DFT-HSE06 run on A15 V3As (space group Pm-3n) finished: average DOS within approximately ±0.4 eV of the Fermi level = 0.334 states/eV per atom
DFT-PBEsol run on MnCr2GeSe6 (space group R3) finished: average DOS within approximately ±0.4 eV of the Fermi level = 0.446 states/eV per atom, spin polarization P close to the Fermi level = 19.49 %, largest single-site spin moment (m_max) = 3.354 μ_B
r²SCAN+D3(BJ) run on ordered AgSbSe0.5S2.5 (space group Cm) finished: average DOS within approximately ±0.4 eV of the Fermi level = 0.396 states/eV per atom
DFT (LDA) run on B2 FeSi, point defect Ag_Fe, 3.7% Ag (remark: doubtful) finished: average DOS within approximately ±0.4 eV of the Fermi level = 0.575 states/eV per atom
SG4 run on Pb3NiY5 (space group P63/mcm), neutral point defect Y_Ni, 36-atom cell finished: average DOS within approximately ±0.4 eV of the Fermi level = 0.818 states/eV per atom
r²SCAN+SOC run on CuPd12Sb3 (space group P4/mmm), neutral point defect Va_Sb (site 1 of 2), 32-atom cell finished: average DOS within approximately ±0.4 eV of the Fermi level = 0.735 states/eV per atom
DFT-r2SCAN run on RuK2Br6 (space group Fm-3m), point defect Cl_Br, 1 in 24 (remark: doubtful: the cells may be in different spin or electronic states, so their differences needn't come from the stated change) finished: average DOS within approximately ±0.4 eV of the Fermi level = 0.292 states/eV per atom
r²SCAN+rVV10 run on IrGe4 (space group P3121), Ag substituting for Ir, 1 in 6 finished: average DOS within approximately ±0.4 eV of the Fermi level = 0.214 states/eV per atom
DFT-HSE06 run on Nb3Al5 (space group P4/mmm) finished: average DOS within approximately ±0.4 eV of the Fermi level = 0.344 states/eV per atom
DFT-PBEsol run on Pt8Y2P (space group Cm), neutral point defect N_i, 33-atom cell finished: average DOS within approximately ±0.4 eV of the Fermi level = 0.441 states/eV per atom
AM05 run on In3AlN3As (space group P3m1), Sn substituting for As, 1 in 4 finished: average DOS within approximately ±0.4 eV of the Fermi level = 0.114 states/eV per atom
DFT-HSE06 run on Sc6Al2N (space group Fm-3m), Pb substituting for Al, 1 in 8 finished: average DOS within approximately ±0.4 eV of the Fermi level = 0.698 states/eV per atom
BLYP run on Cu5Hf3 (space group P4/mmm) finished: average DOS within approximately ±0.4 eV of the Fermi level = 0.580 states/eV per atom
r²SCAN+D3(BJ) run on HfTaSe2Te2 (space group P-1) finished: average DOS within approximately ±0.4 eV of the Fermi level = 0.441 states/eV per atom
DFT-PBEsol run on Ga2Ni4TiSc (space group P-6m2), neutral point defect Va_Sc, 32-atom cell finished: average DOS within approximately ±0.4 eV of the Fermi level = 0.726 states/eV per atom
DFT (LDA) run on MoTiSe2Te2 (space group P3m1) finished: average DOS within approximately ±0.4 eV of the Fermi level = 0.416 states/eV per atom
DFT-r2SCAN run on Sn2IrRhBa (space group F222) finished: average DOS within approximately ±0.4 eV of the Fermi level = 0.435 states/eV per atom
DFT-HSE06 run on Bi2AgIrO8 (space group P2/m), neutral point defect Va_O (site 2 of 3), 24-atom cell finished: average DOS within approximately ±0.4 eV of the Fermi level = 0.354 states/eV per atom
MS-B86bl run on Ni2B (space group I4/mcm) finished: average DOS within approximately ±0.4 eV of the Fermi level = 0.640 states/eV per atom
SG4 run on NbWIr6 (space group P-6m2), neutral Ir vacancy (site 2 of 2), 24-atom cell finished: average DOS within approximately ±0.4 eV of the Fermi level = 0.488 states/eV per atom
DFT-HSE06 run on Ta4WRu3 (space group I4/mmm) finished: average DOS within approximately ±0.4 eV of the Fermi level = 0.577 states/eV per atom
r²SCAN+D3(BJ) run on Cu3Pd5 (space group Cmmm), neutral point defect Va_Pd (site 2 of 3), 32-atom cell finished: average DOS within approximately ±0.4 eV of the Fermi level = 0.839 states/eV per atom
DFT-PBEsol run on NbZr3O (space group R-3m), point defect N_O, 1 in 7 finished: average DOS within approximately ±0.4 eV of the Fermi level = 0.824 states/eV per atom
DFT-PBEsol run on InCo2Y (space group Pmma), point defect Cd_In, 1 in 8 finished: average DOS within approximately ±0.4 eV of the Fermi level = 1.161 states/eV per atom, spin polarization P close to the Fermi level = -48.08 %, total magnetic moment per cell = 17.89 μ_B, largest single-site spin moment (m_max) = 1.414 μ_B
DFT-r2SCAN run on NbSi (space group P213), point defect Ta_Nb, 1 in 16 finished: average DOS within approximately ±0.4 eV of the Fermi level = 0.444 states/eV per atom
r²SCAN+SOC run on Ga5MoHf2 (space group I4/mmm), neutral point defect Va_Ga (next to 8 Ga and 4 Hf), 32-atom cell finished: average DOS within approximately ±0.4 eV of the Fermi level = 0.444 states/eV per atom
DFT-HSE06 run on ordered MgHf0.5Zr1.5In (space group Fmmm) finished: average DOS within approximately ±0.4 eV of the Fermi level = 0.660 states/eV per atom, excess enthalpy over a mechanical mixture of P4/mmm MgZr2In and P4/mmm MgHf2In = -2.868 meV per atom
DFT-r2SCAN run on Zr5C3Sn2 (space group C2/m) finished: average DOS within approximately ±0.4 eV of the Fermi level = 0.288 states/eV per atom
DFT-HSE06 run on CuZn7Zr8 (space group Fd-3m), far pair finished: average DOS within approximately ±0.4 eV of the Fermi level = 0.460 states/eV per atom
vdW-DF-C09 run on Zr6GeSb2 (space group P31m), neutral point defect Zr_Sb, 27-atom cell finished: average DOS within approximately ±0.4 eV of the Fermi level = 0.754 states/eV per atom
DFT-HSE06 run on Ta3Ti5N4 (space group P4mm), point defect Cl_N (site 4 of 4), 1 in 16 finished: average DOS within approximately ±0.4 eV of the Fermi level = 0.474 states/eV per atom
optB88-vdW run on NbS (space group P3m1), point defect Zr_Nb, 1 in 18 finished: average DOS within approximately ±0.4 eV of the Fermi level = 0.600 states/eV per atom